Within r2SCAN, diffusion of the pair of substitutional Cu and a vacancy on Ta sites along the (0001) twin boundary in WC-type TaN (remark: not checked against measurements) is found to have an E$_m$ along [11$\bar{2}$0] of 3.00 eV and an E$_m$ along [$\bar{1}$100] of 3.00 eV.

Within RPBE, diffusion of the N vacancy along the Σ5 (001) twist grain boundary in rock-salt TiN (remark: not checked against measurements) is found to have an E$_m$ along [310] of 1.90 eV, an E$_m$ along [$\bar{1}$30] of 1.90 eV, a minimum migration barrier over directions, relative to the bulk value of -1.42 eV and a migration barrier in the easiest direction minus the bulk's, plus the segregation energy of -2.37 eV.